Simulation summary

Formula & Space group & System & Theory & Remark & Axial component b of the ¹⁸¹Ta hyperfine tensor (A∥ = A_iso + 2b) [MHz] \\
\hline
diamond cubic silicon & Fd-3m, No. 227 & Ta at a substitutional site, charge -1, spin 1, about Td symmetry, nucleus: Ta with 4 Si at 2.49 Å, part of the defect and with the most spin & r²SCAN on HSE06 geometries & transition-metal guests' couplings missed their lab check; the orbital term is left out, and may be large; the isotropic part lacks core polarization; in a test radical the isotropic part was over 25% off the all-electron value & 0.00 \\